First-principles data

compound	system	functional	remark	result
free-standing HfO2 slab (parent phase: polar orthorhombic Pca21, orientation: (011), cation layers: 8)	polar c axis, 3 O adsorbed as peroxide per 37 Å² cell on each surface	one-shot HSE06 on r²SCAN+rVV10 orbitals and geometries	not checked against measurements; the bare film is only metastable	change in ionisation energy from the bare film (from the bulk band edge, mean of both faces) 2.11 eV
monoclinic Ga2O3	zinc-for-gallium substitution neighboring hydrogen in an interstitial position, charge +1, spin 1/2, on the Ga site with 4 O at a mean 1.84 Å, about C1 symmetry, nucleus: Zn with 4 O at 1.84 to 2.04 Å, part of the defect, 2.01 Å from the atom with the most spin	r²SCAN on HSE06 geometries	the isotropic part lacks core polarization	isotropic ⁶⁷Zn hyperfine coupling a -13.6 MHz; axial ⁶⁷Zn hyperfine coupling b (A∥ = a + 2b) -2.16 MHz
interstitial O in amorphous In-Zn oxide (In:Zn = 5:1)	at a site where it rests at charge 0 as a peroxide ion, with O bonded to In at 2.19 Å, In at 2.20 Å, In at 2.64 Å, and O bonded to In at 2.13 Å, In at 2.29 Å	HSE06 (relaxed in HSE06)	a learned potential made the glass; not checked against measurements, and a related check on crystals missed; one site in one model; a lower form of another sort isn't counted	transition level below conduction band (-1/-2) 0.99 eV; transition level above valence band (-1/-2) 1.01 eV
amorphous In-Ga oxide (In:Ga = 2:1)	O atom (bonded to 4 In; 2.73 Å from the defect) at an O vacancy holding one H (charge +1; as H on metal; the missing O was bonded to 4 In; nearest metals In at 2.1 Å, In at 2.1 Å, In at 2.4 Å, In at 2.5 Å and Ga at 3.4 Å)	LAK on r²SCAN geometries	such values missed their lab check; a learned potential made the glass	quadrupole coupling C_Q of ¹⁷O 3.50 MHz